Simulation summary

- otherwise Cl-covered Si(001) with a (2×1) reconstruction, reaction Si4H10(g) → Si2H5* + Si2H5* (dissociative adsorption) at the two atoms of one dimer (bare Si and bare Si), 2.36 nm² simulation cell: r2SCAN+rVV10 (remark: not checked against measurements) adsorption energy of the reactant before it reacts (negative values mean binding) -0.85 eV, energy of the product relative to the separated reactants -2.69 eV